formula	space group	system	functional	remark	result
Hf4AlN3	P63/mmc	-1% biaxial strain in the (0001) plane	PET-OMAD-S (machine-learned potential)	-	ΔE vs. the undeformed cell 2.842 meV/atom; average in-plane stress (tensile positive) -3.471 GPa
WMoS$_{2}$Se$_{2}$	P$\bar{6}$m2	(0001) plane strained biaxially by +0.5%	PET-OMAD-S+D3(BJ) (machine-learned potential)	-	ΔE vs. the undeformed cell 0.791 meV/atom; average in-plane stress (tensile positive) 1.396 GPa
In$_{3}$Al$_{3}$N$_{4}$As$_{2}$	P3m1	(0001) plane strained biaxially by +1.5%	MACE-MPA-0 (machine-learned potential)	-	ΔE vs. the undeformed cell 3.793 meV/atom; average in-plane stress (tensile positive) 2.296 GPa
CoFe	C2/m	uniaxial [010] strain of +4.5%	SevenNet-0 (machine-learned potential)	-	ΔE vs. the undeformed cell 10.26 meV/atom; σ$_{uniaxial}$ (tensile > 0) 7.508 GPa
3R-MoSe$_{2}$	-	(0001) plane strained biaxially by +1%, remaining dimensions unchanged	GFN1-xTB (tight binding)	doubtful: it relaxed to a cell whose proportions differ from the given one's by over 8%	ΔE vs. the undeformed cell 1.996 meV/atom; average in-plane stress (tensile positive) 1.547 GPa
ScHfFe$_{4}$	F$\bar{4}$3m	(110) plane strained biaxially by -3%	PET-OMat-S (machine-learned potential)	-	ΔE vs. the undeformed cell 17.91 meV/atom; average in-plane stress (tensile positive) -7.010 GPa
Hf$_{2}$ZrSnS$_{8}$	P2/m	(001) plane strained biaxially by +3.6%, remaining dimensions unchanged	MACE-MPA-0+D3(BJ) (machine-learned potential)	-	ΔE vs. the undeformed cell 29.43 meV/atom; average in-plane stress (tensile positive) 5.382 GPa
CaTiCd4Sb4	P2/m	-2.4% uniaxial strain along [010]	PET-OMat-S (machine-learned potential)	-	ΔE vs. the undeformed cell 1.127 meV/atom; σ$_{uniaxial}$ (tensile > 0) -0.531 GPa
rutile-type RuO$_{2}$	-	(001) plane strained biaxially by -2.4%	GFN1-xTB (tight binding)	-	ΔE vs. the undeformed cell 11.31 meV/atom; average in-plane stress (tensile positive) -8.003 GPa
Cs$_{2}$BaSnI$_{6}$	P4/m	(001) plane strained biaxially by -0.5%	GGA-PBEsol	-	ΔE vs. the undeformed cell 0.261 meV/atom; average in-plane stress (tensile positive) -0.160 GPa
Mg$_{6}$CdZnO$_{8}$	P4/mmm	(001) plane strained biaxially by -0.75%	PET-MAD-S 1.6 (machine-learned potential)	-	ΔE vs. the undeformed cell 1.128 meV/atom; average in-plane stress (tensile positive) -2.467 GPa
HfNiGe	F$\bar{4}$3m	(001) plane strained biaxially by -2%	GGA-PBEsol	-	ΔE vs. the undeformed cell 12.83 meV/atom; average in-plane stress (tensile positive) -6.469 GPa
t-Te	-	uniaxial [11$\bar{2}$0] strain of +1.6%	GGA-PBEsol	-	ΔE vs. the undeformed cell 0.583 meV/atom; σ$_{uniaxial}$ (tensile > 0) 0.464 GPa
rock-salt BaSe	Fm$\bar{3}$m	(001) plane strained biaxially by +1.5%, remaining dimensions unchanged	PBE+D3(BJ)	-	ΔE vs. the undeformed cell 4.947 meV/atom; average in-plane stress (tensile positive) 1.407 GPa
Pb$_{3}$Ti$_{2}$SnO$_{9}$	Pm	(001) plane strained biaxially by +2.25%, remaining dimensions unchanged	LAK	-	ΔE vs. the undeformed cell 11.31 meV/atom; average in-plane stress (tensile positive) 5.892 GPa
Co4Hf4Si7	I4/mmm	+3% biaxial strain in the (001) plane	SevenNet-0 (machine-learned potential)	-	ΔE vs. the undeformed cell 23.50 meV/atom; average in-plane stress (tensile positive) 8.716 GPa
Si$_{3}$Ge$_{2}$Sn	P3m1	uniaxial [1$\bar{1}$00] strain of +1.5%	PET-MAD-S 1.6 (machine-learned potential)	-	ΔE vs. the undeformed cell 1.579 meV/atom; σ$_{uniaxial}$ (tensile > 0) 1.506 GPa
Li$_{2}$IrReO$_{6}$	R3	(0001) plane strained biaxially by -2%	GGA-PBEsol	-	ΔE vs. the undeformed cell 5.418 meV/atom; average in-plane stress (tensile positive) -4.145 GPa
Ge$_{5}$Si$_{3}$	P3m1	+1% strain along [11$\bar{2}$0], no Poisson relaxation	GGA-PBE	-	ΔE vs. the undeformed cell 1.013 meV/atom; σ$_{uniaxial}$ (tensile > 0) 1.445 GPa
MnFe2	C2/m	+2.4% uniaxial strain along [001], other dimensions held	MEAM (force field)	-	ΔE vs. the undeformed cell 4.740 meV/atom; σ$_{uniaxial}$ (tensile > 0) 5.087 GPa
IrRhAl$_{2}$	P4/mmm	(001) plane strained biaxially by +2%, remaining dimensions unchanged	PET-OMat-S (machine-learned potential)	-	ΔE vs. the undeformed cell 15.12 meV/atom; average in-plane stress (tensile positive) 8.524 GPa
MgZnO$_{2}$	Pmn2$_{1}$	uniaxial [010] strain of +2%	GGA-PBE	-	ΔE vs. the undeformed cell 1.067 meV/atom; σ$_{uniaxial}$ (tensile > 0) 1.480 GPa
demicheleite-(Cl) (BiSCl)	-	(001) plane strained biaxially by +1.5%	PBE+D3(BJ)	-	ΔE vs. the undeformed cell 1.176 meV/atom; average in-plane stress (tensile positive) 0.515 GPa
LiScS$_{2}$	R$\bar{3}$m	(0001) plane strained biaxially by -2%	PBE+D3(BJ)-ATM	-	ΔE vs. the undeformed cell 7.105 meV/atom; average in-plane stress (tensile positive) -3.417 GPa